Calculated properties

[r2SCAN meta-GGA] an extra Ga atom in borosilicate glass with four B to 15 Si, charge 0, mean over cells' lowest sites (remark: this method missed its lab check; the glass is a bond-switching model): distance from Ga to its nearest atom = 2.45 Å